DFT results

Crystal, System, Theory, Remark, Result
an extra Sr atom in amorphous SiO2, "charge +1, Fermi level at mid-gap, mean over cells' lowest sites", DFT (r2SCAN), not checked against measurements; a learned potential made the glass; charge or spin leaves the guest in some cells, solution energy relative to bulk Sr -1.16 eV; solution energy relative to a free Sr atom -2.99 eV
N dangling bond (backed by three Si) with added H near the interface of Si3N4 on Si(111), 5.1 Å into the a-Si3N4 from interface 1, HISS, one site in one model; a lower structure may be missing; not checked against measurements, "ΔE_rxn for passivation (ref. molecular H2, EF at Si midgap, neg. = exothermic) -0.71 eV"